formula	case	functional	result
gaseous GeMe2I2	name: diiododimethylgermane	ωB97M-V//ωB97X-D3(BJ)	cation energy change on optimisation from the neutral molecule's geometry (cation isomerises) -0.61 eV
gaseous SnMe3(NSi2H6)	name: (disilylamido)trimethyltin	ωB97M-V//ωB97X-D3(BJ)	energy of the relaxed cation relative to the cation at the neutral geometry -0.56 eV